[rev-vdW-DF2//r²SCAN+rVV10] pristine Mo(110), MoCl5 adsorbed on a full inhibitor layer of 2,2,6,6-tetramethyl-3,5-heptanedione (enol) (bound by Hthd → C11H19O2* + ½ H2; 1.3 per nm²), 1.54 nm² cell (remark: not checked against measurements; its electronic state is in doubt): E_ads of the molecule (negative = bound) = -5.67 eV
[hybrid DFT (HSE06)] HfO2 in Pca21, N on O's site next to a vacancy of O, in its lowest form at each charge (remark: the supercell may bias an open shell's anisotropy; not checked against measurements): ΔE^f (q = 0, hydrostatic, ΔV/V_0 = -1.5%) = 10 meV, ΔE^f (q = 0, hydrostatic, ΔV/V_0 = +1.5%) = -10 meV, formation energy at -2% (001) biaxial strain relative to the unstrained crystal, q = 0 = -93 meV, ΔE_f (q = 0) at -1% strain under uniaxial stress along [100] = -18 meV, ΔE_f (q = 0) at +1% strain under uniaxial stress along [100] = 19 meV
[HSE06-D3//r²SCAN+rVV10] Cl2 adsorbed on hydroxylated monoclinic ZrO2(-111), with 4.5 bridging OH per nm², coverage 0.75 per nm², reacted: split into Cl (on Zr) and OHCl (with OH from the surface, on Zr), 1 Cl-Cl bond opened (remark: not checked against measurements; other products may be lower): energy of reactive adsorption from the gas phase, negative for exothermic adsorption = -1.02 eV
[ωB97M-V//ωB97X-D3(BJ)] the gas-phase dissociation MeNHNH2 → CH3NHNH + H, parent molecule: methylhydrazine (remark: not checked against measurements): bond dissociation energy (BDE) at 0 K = 3.38 eV
[B2GP-PLYP-D3(BJ)//ωB97X-D3(BJ)] gaseous CuCl(C2Me2), name: (2-butyne)chlorocopper (remark: not checked against measurements; the double hybrid and the other functionals disagree): ionisation energy (vertical) = 9.95 eV, adiabatic ionization energy = 9.86 eV
[r²SCAN-D4//ωB97X-D3(BJ)] gaseous AlMe3(OH2), name: aquatrimethylaluminium (remark: not checked against measurements; more diffuse functions might bind the anion more): adiabatic EA = 0.30 eV, E(neutral) − E(anion) at the anion's equilibrium geometry = 0.37 eV
[r²SCAN+rVV10] a free-standing (001) film of 6 cation layers cut from polar orthorhombic (Pca21) HfO2, polar axis c, 1×2 cell, with 2 × (OH⁻ added on the positive face and H⁺ added on the negative face), doped with 1 Ba for Hf and 1 O vacancy per 52 Å² cell, dopants in the middle layers (remark: not checked against measurements; the doped film is only metastable; includes a lasting rearrangement of the host; sensitive to the arrangement of H; the k-mesh can miss a band edge): ionization energy (IE) of the surface toward which the polarization points = 6.41 eV, ionization energy of the negative polar surface = 5.80 eV, E_vac − E_CBM at the positive polar face = 2.33 eV, electron affinity (negative polarization face) = 1.72 eV, calculated E_g (counting any surface states) = 4.08 eV
[r²SCAN+rVV10] a-SiO2 (4.1 OH/nm²), bis(cyclopentadienyl)dihydridomolybdenum adsorbed on a full inhibitor layer of bis(dimethylamino)dimethylsilane (bound by SiMe2(NMe2)2 + H* → SiC4H12N* + C2H7N; 2.1 per nm²), less one molecule per cell,, 1.45 nm² cell (remark: not checked against measurements; one patch of a glass that a learned potential made; the reference layer relaxed to a lower form; the slab has a lower form): E_ads of the molecule (negative = bound) = -0.74 eV
[r²SCAN+rVV10 with HSE06 band edges] wurtzite cadmium selenide, Sn_{Se}, in the growth that favours it most, with chemical potentials relative to the elements of 0 eV for Sn and -1.45 eV for Se (remark: the defect may not keep this charge in a larger cell; not checked against measurements): defect formation energy of the -2 charge state for E_F at the valence band edge = 5.62 eV
[rev-vdW-DF2//r²SCAN+rVV10] initially bare Ru(0001), after adsorbing 7.9 Cl per nm², 0.76 nm² cell (remark: r2SCAN+rVV10 missed its lab check on level shifts): WF = 5.49 eV, modification-induced work function change, ΔΦ = 0.26 eV
[ωB97M-V//ωB97X-D3(BJ)] gas-phase dissociative electron attachment e⁻ + SiH2(NsBu2) → SiH(NsBu2)⁻ + H (remark: not checked against measurements): thermochemical threshold E_th(0 K) = 1.98 eV
[PBE0-D3(BJ)//ωB97X-D3(BJ)] gaseous CHF2CF2, name: 1,1,2,2-tetrafluoroethyl radical: adiabatic ionization energy = 8.95 eV
[HSE06 on r²SCAN geometries] non-crystalline In–Ga–Zn oxide with [In]:[Ga]:[Zn] = 2:1:1, Ga atom (bonded to 4 O; 3.75 Å from the defect) at an O vacancy holding two H (charge 0; as two H on metals; the missing O was bonded to 2 In and 2 Zn; nearest metals Zn at 2.0 Å, In at 2.1 Å, In at 2.2 Å, Zn at 2.5 Å and Zn at 3.4 Å) (remark: such values missed their lab check; a learned potential made the glass): ⁷¹Ga quadrupolar coupling constant C_Q = -20.2 MHz
[CCSD(T)//PBE0-D3(BJ)] gas-phase reaction CuBr2 → CuBr + Br (remark: a large T1 diagnostic; the program warned about an electronic state): BDE_298 = 191.4 kJ/mol
[a collision-limit estimate on ωB97M(2)//PBE0-D3(BJ)] gas-phase reaction B(iBu)3 → B(iBu)2 + iBu (remark: not checked against measurements): upper-limit estimate of log10(k_∞ / s⁻¹) at T = 200 °C = -25.0, upper-limit estimate of log10(k_∞ / s⁻¹) at T = 300 °C = -16.8, upper-limit estimate of log10(k_∞ / s⁻¹) at T = 400 °C = -11.1
[r²SCAN+rVV10] Si(100)-(2×1), with one H on each dimer atom, etch step (*Si)2(*SiH)SiF + H2O2(g) → (*Si)2SiF(OH) + *SiH(OH) (H2O2 breaking the Si-Si dimer bond), 1.18 nm² cell (remark: a structure isn't fully relaxed; other bonds change too): zero-point correction to the activation barrier (from an intermediate) = 0.02 eV, ZPE(TS) − ZPE(separated reactants) = -0.02 eV
[scalar-relativistic CCSD(T)] two-atom system of uncharged Na and Fe in free space, lowest electronic state found, classical scattering by the repulsive part of the potential, by centre-of-mass energy (remark: not checked against measurements): cross section for momentum transfer at an energy of 100 eV = 2.76 Å², cross section for momentum transfer at an energy of 300 eV = 1.52 Å², cross section for momentum transfer at an energy of 1000 eV = 0.705 Å², cross section for momentum transfer at an energy of 3000 eV = 0.325 Å²
[r²SCAN+rVV10//rev-vdW-DF2] *HCOOH → *HCOO + *H on CO*-precovered Rh(111), 6.0 CO* nm⁻², 1.01 nm² cell (remark: the same calculation in rev-vdW-DF2 missed its lab check on clean surfaces' barriers; the slab's lower magnetic state isn't used; the clean surface's value is doubtful): difference in gas-referenced transition-state energy between the covered and clean surfaces (covered − clean) = -0.11 eV
[ωB97X-D3(BJ)] gaseous W(tBu)F5⁻, doublet, anion of: (tert-butyl)pentafluorotungsten: minimum Hirshfeld spin population on any F atom = 0.00, maximum Hirshfeld N_α − N_β on one F atom = 0.07
[RPBE on rescaled r²SCAN geometries] cubic gold in Fm-3m, No. 225, free-standing [110] nanowire (d = 1.33 nm), 23 atoms per repeat (remark: this method missed its lab check on elements' work functions): work function Φ = 4.98 eV
[r²SCAN+rVV10] Sc/Mo co-doped tetragonal ZrO2 (P42/nmc) with 6.25% Sc and 3.12% Mo on the cation sites, stress-free, one quasi-random Zr29Sc2MoO64 cell (remark: not checked against measurements): Hill-averaged bulk modulus = 188 GPa, polycrystalline shear modulus in the Hill approximation = 67 GPa
[binary-encounter-Bethe (BEB) theory on Hartree-Fock orbitals with an ωB97M-V threshold] gaseous IrH2Cl2, name: dichlorodihydridoiridium (remark: not checked against measurements; Hartree-Fock's electronic state may differ from DFT's): electron-impact total ionization cross section (TICS) at 10 eV = 0.0220 Å², electron-impact total ionization cross section (TICS) at 12 eV = 0.212 Å², electron-impact total ionization cross section (TICS) at 15 eV = 1.35 Å², electron-impact total ionization cross section (TICS) at 20 eV = 4.21 Å², electron-impact total ionization cross section (TICS) at 30 eV = 8.13 Å², electron-impact total ionization cross section (TICS) at 50 eV = 11.3 Å²
[r²SCAN+rVV10] BuNH2 adsorbed on bare Cu2O(111), coverage 0.81 per nm², intact: shortest N-Cu bond length between adsorbate and surface = 1.92 Å, largest change in C-N bond length on adsorption = 0.028 Å, largest change in carbon-carbon bond length on adsorption = -0.013 Å
[r²SCAN+rVV10] coherently strained Al film on bare MgO(100), 2 monolayers: WF = 4.27 eV, minimum first-layer–substrate O distance = 2.16 Å, Bader charge per atom in the first layer = -0.03 e, absolute Hirshfeld spin moment per atom of the top layer = 0.00 μB
[r²SCAN+rVV10] one manganese atom on an unsupported, defect-free monolayer of 1T-HfSe2, at the transition state for passing through: normal distance to the central plane of the 2D layer = 0.00 Å, Q_B(Mn) = 0.61 e, site-projected moment of Mn (Hirshfeld scheme) = 3.56 μB, total magnetic moment = 3 μB, distance of closest approach between Mn and Se atoms = 2.43 Å, distance of closest approach between Mn and Hf atoms = 2.59 Å
[rev-vdW-DF2] SiH3I_ad → SiH3_ad + I_ad on PtSi (011) (Si-terminated, axes b < a < c): d_TS(Si-I), breaking bond = 2.71 Å, modulus of the imaginary harmonic frequency of the transition structure on a rigid slab = 125 1/cm, Q_ads^TS (Bader, net) = 0.05 e, change in forward activation energy on including zero-point energy = -0.03 eV
[DFT (r2SCAN)] amorphous InGaZnO4, Zn atom (with a share of the trapped electrons; neighbours O at 1.99, 2.00 and 2.02 Å; nearest metal Ga at 2.44 Å; 1.86 Å from the defect) at an O vacancy holding one H (charge -1; as H on metal; the missing O was bonded to 3 In and 1 Ga; nearest metals Ga at 1.5 Å, Zn at 1.9 Å, Ga at 2.2 Å, Zn at 3.2 Å and Ga at 3.3 Å) (remark: such values missed their lab check; a learned potential made the glass; metals trap two of the electrons, and in HSE06 such forms are almost never as stable as charge +1): zinc-67 quadrupolar coupling C_Q = -18.1 MHz, quadrupole asymmetry parameter η = 0.48
[hybrid DFT (HSE06)] Ge dangling bond (backed by three Ge) with added H near the interface of nitrided GeO2 on Ge(001), 0.9 Å into the Ge from interface 2 (remark: one site in one model; shallow levels aren't counted; a lower structure may be missing): stable charge state throughout the Ge band gap = 0.00 e
[r²SCAN+rVV10] P21/c monoclinic phase of Hf0.5Zr0.5O2 with Er dopants at 6.25% of cation sites and charge-neutralizing O vacancies at 1.56% of sites, clamped to the polar phase's (001) plane at -2% biaxial strain, in its own lowest orientation, one quasi-random Hf15Zr15Er2O63 cell: effective coordination of O atoms = 3.4, mean bond distance of O to its bonded neighbours = 2.116 Å
[r²SCAN on HSE06 geometries] zircon-type hafnium orthosilicate, H_{i}, charge 0, spin 1/2, about C2 symmetry, nucleus: O with 1 Si at 1.64 Å and 2 Hf at 2.12 to 2.29 Å, 1.92 Å from the atom with the most spin, mean of 2 alike (remark: this charge is never the stable one; in a test radical the isotropic part was over 25% off the all-electron value): Fermi contact hyperfine coupling a_iso of ¹⁷O = -57.7 MHz, anisotropic ¹⁷O hyperfine coupling constant b (A∥ = a + 2b) = -20.5 MHz
[hybrid DFT (HSE06)] Si DB (back bonds: 2 Ge, 1 O) near the HfO2/SiO2/Si0.75Ge0.25(001) interface (Si0.75Ge0.25 pseudomorphic to Si), 0.4 Å into the Si0.75Ge0.25 from interface 4, the lower (001) face of Si0.75Ge0.25 against SiO2, total charge 0, reaction: among the atoms of Si-Cl + H2O, a step that breaks Si-Cl and forms Si-O, Hf-Cl and Cl-H (remark: one path at one site in one model; not checked against measurements): FS energy vs. lone neutral passivated center and H2O(g) = -0.61 eV
[PBE0-D3(BJ)/SMD//B3LYP-D4] neutral Si–O bond hydrolysis in Si(OSiH3)(OH)F–OSiH3 (SiO2 cluster model) in water, 3 further explicit waters, in pure water, associative path (remark: this method missed its lab check): relative Gibbs energy of the pre-reactive complex (25 °C, separated reactants as zero) = 5.8 kJ/mol, first transition-state free energy referenced to the reactants at infinite separation (silicon–oxygen bond formation, 25 °C) = 42.5 kJ/mol, free-energy difference at 25 °C (first intermediate, an adduct, minus separated reactants) = 33.4 kJ/mol, relative Gibbs energy of TS2 (3 H transfers, 25 °C, separated reactants = 0) = 55.7 kJ/mol, G_rel of intermediate 2 (adduct, 25 °C, reference: reactants at infinite separation) = 46.0 kJ/mol, ΔG(TS3, Si–O cleavage) vs. separated reactants at 25 °C = 55.7 kJ/mol